DFT results

Q: What does DFT-r2SCAN give for K2LaNb5O15 (P4/mbm)?
A: The average atomic basin volume of potassium from Bader analysis is 18.9 Å^3, the average atomic basin volume of lanthanum from Bader analysis is 16.9 Å^3, the average atomic basin volume of niobium from Bader analysis is 8.9 Å^3 and the average atomic basin volume of oxygen from Bader analysis is 14.2 Å^3.

Task: estimate the r2SCAN+rVV10 result for Ti2TaSe6 (P-31m).
Answer: average atomic basin volume of titanium from Bader analysis 9.6 Å^3, average atomic basin volume of tantalum from Bader analysis 13.2 Å^3 and average atomic basin volume of selenium from Bader analysis 27.8 Å^3

Q: What does DFT-r2SCAN give for NiTiVS4 (Imma)?
A: The average atomic basin volume of nickel from Bader analysis is 12.6 Å^3, the average atomic basin volume of titanium from Bader analysis is 9.1 Å^3, the average atomic basin volume of vanadium from Bader analysis is 9.5 Å^3 and the average atomic basin volume of sulfur from Bader analysis is 22.1 Å^3.

Q: What does r2SCAN+rVV10 give for Cs2CeThSe4 (P2/m)?
A: The average atomic basin volume of cesium from Bader analysis is 38.0 Å^3, the average atomic basin volume of cerium from Bader analysis is 22.4 Å^3, the average atomic basin volume of thorium from Bader analysis is 23.5 Å^3 and the average atomic basin volume of selenium from Bader analysis is 37.8 Å^3.

Task: estimate the DFT-r2SCAN result for LaY3O6 (Ia-3).
Answer: average atomic basin volume of lanthanum from Bader analysis 19.0 Å^3, average atomic basin volume of yttrium from Bader analysis 13.2 Å^3 and average atomic basin volume of oxygen from Bader analysis 16.5 Å^3

Q: What does DFT-r2SCAN give for Sr2CaF7 (C2/m)?
A: The average atomic basin volume of strontium from Bader analysis is 15.6 Å^3, the average atomic basin volume of calcium from Bader analysis is 11.8 Å^3 and the average atomic basin volume of fluorine from Bader analysis is 13.9 Å^3.

Task: estimate the r2SCAN+U result for MnZr(AsO4)2 (I-4m2).
Answer: average atomic basin volume of manganese from Bader analysis 9.3 Å^3, average atomic basin volume of zirconium from Bader analysis 9.8 Å^3, average atomic basin volume of arsenic from Bader analysis 7.6 Å^3 and average atomic basin volume of oxygen from Bader analysis 13.4 Å^3

Q: What does DFT-r2SCAN give for Y2AgAu4Al3 (P-4m2)?
A: The average atomic basin volume of yttrium from Bader analysis is 16.6 Å^3, the average atomic basin volume of silver from Bader analysis is 20.0 Å^3, the average atomic basin volume of gold from Bader analysis is 29.8 Å^3 and the average atomic basin volume of aluminum from Bader analysis is 9.0 Å^3.

Q: What does DFT-r2SCAN give for Rh3PtGa (C2/c)?
A: The average atomic basin volume of rhodium from Bader analysis is 14.4 Å^3, the average atomic basin volume of platinum from Bader analysis is 16.4 Å^3 and the average atomic basin volume of gallium from Bader analysis is 10.8 Å^3.

Task: estimate the r2SCAN+U result for LiUSiO5 (C2/c).
Answer: average atomic basin volume of lithium from Bader analysis 3.6 Å^3, average atomic basin volume of uranium from Bader analysis 15.5 Å^3, average atomic basin volume of silicon from Bader analysis 2.9 Å^3 and average atomic basin volume of oxygen from Bader analysis 18.0 Å^3

Task: estimate the DFT-r2SCAN result for Na2LiAgCl4 (Imma).
Answer: average atomic basin volume of sodium from Bader analysis 9.0 Å^3, average atomic basin volume of lithium from Bader analysis 4.0 Å^3, average atomic basin volume of silver from Bader analysis 19.2 Å^3 and average atomic basin volume of chlorine from Bader analysis 31.2 Å^3

Q: What does DFT-r2SCAN give for LiVO2F2 (P2_1/m)?
A: The average atomic basin volume of lithium from Bader analysis is 3.3 Å^3, the average atomic basin volume of vanadium from Bader analysis is 6.4 Å^3, the average atomic basin volume of oxygen from Bader analysis is 13.9 Å^3 and the average atomic basin volume of fluorine from Bader analysis is 14.0 Å^3.

Q: What does r2SCAN+U give for CsIn2PuI6 (P1)?
A: The average atomic basin volume of cesium from Bader analysis is 42.4 Å^3, the average atomic basin volume of indium from Bader analysis is 33.9 Å^3, the average atomic basin volume of plutonium from Bader analysis is 23.5 Å^3 and the average atomic basin volume of iodine from Bader analysis is 55.6 Å^3.

Q: What does DFT-r2SCAN give for La2TaPt4Ge3 (P-4m2)?
A: The average atomic basin volume of lanthanum from Bader analysis is 21.0 Å^3, the average atomic basin volume of tantalum from Bader analysis is 15.4 Å^3, the average atomic basin volume of platinum from Bader analysis is 23.3 Å^3 and the average atomic basin volume of germanium from Bader analysis is 15.9 Å^3.

Q: What does r2SCAN+U give for FeIn2SbO7 (Imma)?
A: The average atomic basin volume of iron from Bader analysis is 7.8 Å^3, the average atomic basin volume of indium from Bader analysis is 12.1 Å^3, the average atomic basin volume of antimony from Bader analysis is 8.7 Å^3 and the average atomic basin volume of oxygen from Bader analysis is 12.5 Å^3.

Task: estimate the DFT-r2SCAN result for ZrCoRuSi2 (I-4m2).
Answer: average atomic basin volume of zirconium from Bader analysis 13.9 Å^3, average atomic basin volume of cobalt from Bader analysis 12.9 Å^3, average atomic basin volume of ruthenium from Bader analysis 19.0 Å^3 and average atomic basin volume of silicon from Bader analysis 13.2 Å^3

Task: estimate the r2SCAN+rVV10 result for Tl3USe4 (P2/c).
Answer: average atomic basin volume of thallium from Bader analysis 31.5 Å^3, average atomic basin volume of uranium from Bader analysis 20.2 Å^3 and average atomic basin volume of selenium from Bader analysis 32.8 Å^3

Task: estimate the DFT-r2SCAN result for TiZn15 (P-6m2).
Answer: average atomic basin volume of titanium from Bader analysis 11.2 Å^3 and average atomic basin volume of zinc from Bader analysis 14.6 Å^3

Q: What does r2SCAN+rVV10 give for (NH4)2TiP4O13 (P-1)?
A: The average atomic basin volume of nitrogen from Bader analysis is 15.4 Å^3, the average atomic basin volume of hydrogen from Bader analysis is 2.6 Å^3, the average atomic basin volume of titanium from Bader analysis is 6.7 Å^3, the average atomic basin volume of phosphorus from Bader analysis is 2.9 Å^3 and the average atomic basin volume of oxygen from Bader analysis is 16.1 Å^3.

Task: estimate the r2SCAN+rVV10 result for La2NiSb2 (P6_3/mmc).
Answer: average atomic basin volume of lanthanum from Bader analysis 23.4 Å^3, average atomic basin volume of nickel from Bader analysis 18.3 Å^3 and average atomic basin volume of antimony from Bader analysis 37.0 Å^3

Q: What does r2SCAN+U give for Cs2ThPu3O12 (R-3)?
A: The average atomic basin volume of cesium from Bader analysis is 42.3 Å^3, the average atomic basin volume of thorium from Bader analysis is 18.4 Å^3, the average atomic basin volume of plutonium from Bader analysis is 14.2 Å^3 and the average atomic basin volume of oxygen from Bader analysis is 17.4 Å^3.

Q: What does r2SCAN+rVV10 give for C15H18ClIN2O2Pt (P-1)?
A: The average atomic basin volume of nitrogen from Bader analysis is 11.1 Å^3, the average atomic basin volume of hydrogen from Bader analysis is 6.3 Å^3, the average atomic basin volume of platinum from Bader analysis is 15.2 Å^3, the average atomic basin volume of carbon from Bader analysis is 9.7 Å^3, the average atomic basin volume of oxygen from Bader analysis is 15.0 Å^3 and the average atomic basin volume of iodine from Bader analysis is 49.5 Å^3.

Q: What does DFT-r2SCAN give for Ca5YGa6 (Immm)?
A: The average atomic basin volume of calcium from Bader analysis is 14.8 Å^3, the average atomic basin volume of yttrium from Bader analysis is 17.5 Å^3 and the average atomic basin volume of gallium from Bader analysis is 32.7 Å^3.

Task: estimate the DFT-r2SCAN result for NbAuIn2 (P4/mmm).
Answer: average atomic basin volume of niobium from Bader analysis 17.0 Å^3, average atomic basin volume of gold from Bader analysis 22.9 Å^3 and average atomic basin volume of indium from Bader analysis 18.7 Å^3